DFT results

| formula | space group | system | method | result |
|---|---|---|---|---|
| Pd2Au7Sn3 | P3m1 | - | rSCAN | DOS near EF (about ±0.4 eV) 0.290 states/eV per atom |
| GeGa4Te7 | P-3m1 | - | optB88-vdW | DOS near EF (about ±0.4 eV) 0.455 states/eV per atom |
| fcc Co | - | spin-unpolarized | PBEsol | DOS near EF (about ±0.4 eV) 2.163 states/eV per atom; energy difference ΔE relative to the calculation started from ferromagnetic (FM) order 129.4 meV per Co atom |
| Sn3Cd3SeS2Te3 | Cm | - | rev-vdW-DF2 | DOS near EF (about ±0.4 eV) 0.145 states/eV per atom |